Simulation summary

r2SCAN predicts that W substituting for Al at the Σ3 (111)[1-10] symmetric tilt grain boundary in IrAl with the CsCl structure (replacing Al at the most open boundary site, coverage of one solute atom per 0.62 nm²) (remark: not checked against measurements) has a solute segregation energy, referenced to a substitutional site in bulk IrAl (negative values favour segregation) of -2.98 eV.